1. gas-phase reaction Hf(CH3CH(CH3)O)4 + SiH3NHSiH3 → Hf(CH3CH(CH3)O)3(N(SiH3)2) + CH3CH(CH3)OH, second reactant: a molecular model of an imide bridge; surface modeled: silicon nitride: transition-state theory with Eckart tunneling on PBE0-D3(BJ)//ωB97X-D3(BJ) (remark: not checked against measurements; overstated, as the saddle lies below the reactants) log10 of the high-pressure-limit rate constant (cm³ molecule⁻¹ s⁻¹) at 100 °C -17.6, log10 of the high-pressure-limit rate constant (cm³ molecule⁻¹ s⁻¹) at 200 °C -17.6, log10 of the high-pressure-limit rate constant (cm³ molecule⁻¹ s⁻¹) at 300 °C -17.5, log10 of the high-pressure-limit rate constant (cm³ molecule⁻¹ s⁻¹) at 400 °C -17.5
2. gas-phase proton-transfer reaction RuCl4 + HCOOH → Ru(HCOO)Cl3 + HCl: transition-state theory with Eckart tunneling on PBE0-D3(BJ)//ωB97X-D3(BJ) (remark: the same calculation in ωB97M-V missed its lab check on rates; a ground state's spin is unsure; needs a change of spin, so may be far slower; another path, which needs no crossing of spins, may set the rate) log10(k∞/cm³ molecule⁻¹ s⁻¹) at 100 °C on the triplet surface -16.5, log10(k∞/cm³ molecule⁻¹ s⁻¹) at 200 °C on the triplet surface -15.9, log10(k∞/cm³ molecule⁻¹ s⁻¹) at 300 °C on the triplet surface -15.4, log10(k∞/cm³ molecule⁻¹ s⁻¹) at 400 °C on the triplet surface -15.0
3. gas-phase proton-transfer reaction Ni(CH2CHCH2)2 + CH3SH → Ni(CH2CHCH2)(CH3S) + CH3CHCH2: transition-state theory with Eckart tunneling on r2SCAN-D4//ωB97X-D3(BJ) (remark: the same calculation in ωB97M-V missed its lab check on rates) log10 of the high-pressure-limit rate constant (cm³ molecule⁻¹ s⁻¹) at 100 °C -16.0, log10 of the high-pressure-limit rate constant (cm³ molecule⁻¹ s⁻¹) at 200 °C -15.6, log10 of the high-pressure-limit rate constant (cm³ molecule⁻¹ s⁻¹) at 300 °C -15.4, log10 of the high-pressure-limit rate constant (cm³ molecule⁻¹ s⁻¹) at 400 °C -15.2